{"formula": "a free-standing (101) film of 6 cation layers cut from anatase (I41/amd) TiO2", "case": "2×1 cell, bare, doped with 2 Nd for Ti and 1 O vacancy per 39 Å² cell, dopants in the second cation layer", "xc": "PBEsol on r²SCAN+rVV10 geometries", "remark": "not checked against measurements; includes a move of the O vacancy to the surface", "solution energy (taking up hexagonal Nd2O3 and giving off rutile TiO2) [eV per Nd]": 0.611, "change on doping in the vacuum-level step (face near the dopants minus far face) [eV]": -0.23}
{"formula": "slab model of the monoclinic HfO2 (001) surface (P21/c, free-standing, 6 cation layers)", "case": "2×1 in-plane supercell, bare slab, 2 Nd replacing Hf plus 1 O vacancy in a 53 Å² cell, dopants in the topmost cation layer", "xc": "PBEsol on r²SCAN+rVV10 geometries", "remark": "not checked against measurements; includes a lasting rearrangement of the host", "solution energy (taking up hexagonal Nd2O3 and giving off monoclinic HfO2) [eV per Nd]": -0.605, "change on doping in the vacuum-level step (face near the dopants minus far face) [eV]": -1.50}